## CuFe$_5$N$_4$ in Cmc2$_1$
r2SCAN results
magnetic moment: 0.00 μB/atom

## InGe3N3 in R-3
r2SCAN results
density: 4.68 g/cm³
energy above competing phases: 182 meV/atom
cohesive energy: 4.00 eV/atom
states at Fermi level: 0.22 per eV per atom

## S$_6$Sb$_3$Sc in P2$_1$/m
r²SCAN+rVV10 results
formation energy: -0.78 eV/atom

## InMg$_3$N$_3$ in R3m
HSE06 results
calculated band gap: 1.81 eV

## MnO$_4$Te in I4$_1$md
r²SCAN+U results
formation energy: -1.47 eV/atom

## Au$_3$Ni$_2$Y in C222$_1$
r2SCAN results
density: 13.35 g/cm³
cohesive energy: 4.43 eV/atom
states at Fermi level: 0.289 per eV per atom

## calcite-type iron borate
r²SCAN+U+rVV10 results
shear modulus: 105 GPa
Young's modulus: 269 GPa
expt.: shear modulus = 115.1 GPa (trigonal, 298 K, Hill average from measured single-crystal stiffnesses, Brillouin scattering)

## VNiP8 in P-31c
r2SCAN results
magnetic moment: 0.10 μB/atom